RPBE on rescaled PBEsol geometries predicts that the solute Sn on the (110) surface of W (Im-3m) (unreconstructed, with the step along [1-11], on the vicinal (5 4 -1) surface with terraces 11.6 Å wide, one Sn per 8.2 Å of step, relative to Sn in place of a top-layer W atom in the terrace's middle) (remark: not checked against measurements; the guest largely left this site as it relaxed) has a site energy of the solute embedded in the lower terrace in place of a top-layer tungsten atom at the step foot of 1.39 eV. PBEsol on rescaled r2SCAN geometries (VASP) gives Pd on Sc's site at the antiphase boundary on (111) in Al3Sc (Pm-3m) (with a shift of 1/2[1-10], relative to its site in the bulk) (remark: not checked against measurements; the reference site may not be converged; a lower structure may be missing) a site energy at 1.2 Å from the fault center with 11 Al and 1 Sc neighbors of -0.660 eV and an E$_{seg}$ (3.5 Å from the fault midplane, coordinated by 12 Al) of -0.132 eV. RPBE on rescaled PBEsol geometries gives the Al solute atom at the (111) surface of Rh (rhodium) (No. 225) ((332) vicinal, no reconstruction, step B (close-packed, triangular microfacet), 12.3 Å terraces, 1 Al/8.0 Å of step, vs. first-layer Al_Rh at mid-terrace) (remark: not checked against measurements) a substitutional site energy at a step-edge Rh position of -0.10 eV, a site energy of the solute embedded in the lower terrace in place of a top-layer rhodium atom at the step foot of 0.08 eV, a relative energy of the step-bound adatom configuration (additional Rh atom taken at the bulk energy per atom) of 0.39 eV and an energy of the terrace adatom site, with the extra Rh atom at its bulk chemical potential of 1.19 eV. HSE06 on r2SCAN geometries (VASP) gives Te_Si at a triple Shockley stacking fault (3SSF) of type (5,3) on (0001) in SiC (silicon carbide) (No. 186) (4H, Zhdanov notation read toward the Si face, charge state 0, relative to the same defect on the bulk cubic site) (remark: not checked against measurements) a relative defect energy ΔE at a cubic (k) site 0.9 Å from the fault mid-plane towards the anion-polar face of -0.276 eV, a site energy ΔE in a hexagonal (h) stacking environment, 1.6 Å from the centre of the planar defect towards the cation-terminated face of -0.137 eV and a relative defect energy ΔE at a cubic (k) site 3.5 Å from the fault mid-plane towards the anion-polar face of -0.357 eV.